DFT results

Within DFT-PBEsol, wurtzite GaN doped with 33.3% Sc on the cation sites ((0001) film at +3% biaxial strain, one quasi-random Ga32Sc16N48 cell, single domain) (remark: not checked against measurements) is found to have a C11 of 248 GPa, a C12 of 115 GPa, a C13 of 109 GPa, a C33 of 160 GPa and a C44 of 86 GPa.

aluminum interstitial in hydrogenated SiCN glass, 39 at.% hydrogen (mean over cells' lowest sites) was studied in r2SCAN+rVV10 on r2SCAN geometries (remark: not checked against measurements; the glass is a bond-switching model; inside a band), where its trap level E_t − E_v (3+/+) equals -0.28 eV.